First-principles data

Pd4Pt4WMo2Cr in Pmm2 by MS1 (remark: doubtful: it includes the strain energy of another functional's geometry) -> formation energy per atom -0.28 eV atom⁻¹